{"formula": "Zr4CoPt", "sg": "P4/mcc, tetragonal", "xc": "r2SCAN", "remark": "metallic, and in good metals electrons carry most of the heat", "ratio of bulk to shear moduli (K/G)": 3.52, "longitudinal wave speed c_L [km/s]": 4.22, "transverse sound velocity [km/s]": 1.92, "v_m [km/s]": 2.16, "Debye characteristic temperature [K]": 240, "κ_min [W/m-K]": 0.62}
{"formula": "Sr2MnSnO6", "sg": "Fm-3m, cubic", "xc": "r2SCAN+U", "dE_g/dP [meV/GPa]": 45.6, "calculated slope of E_g versus the natural logarithm of volume [eV]": -8.01, "calculated volume deformation potential of the minimum direct band gap [eV]": -8.22, "d(log moment)/d(log volume)": 0.46, "modulus of hydrostatic compression [GPa]": 176}
{"formula": "Y2ZrO5", "sg": "Pnma", "xc": "r2SCAN", "E_form [eV per atom]": -3.8}
{"formula": "Mg3Ag", "sg": "P63/mmc", "xc": "r2SCAN", "ε″ (interband, 0.5 eV)": 41, "ε″ (interband, 0.75 eV)": 18, "ε″ (interband, 1 eV)": 28, "ε″ (interband, 1.25 eV)": 44, "ε″ (interband, 1.5 eV)": 44, "ε″ (interband, 2 eV)": 15}